Computed values

DFT-r2SCAN gives Ti(PO4)F (C2/c) an electron mass 7° off the c-axis of 1.9 m0, an effective electron mass at 7° to the a* axis of 2.2 m0 and an electron effective mass along b of 12 m0.

DFT-HSE06 gives ZrPTe (P4/nmm) a theoretical SOC-corrected band gap of 0.00 eV.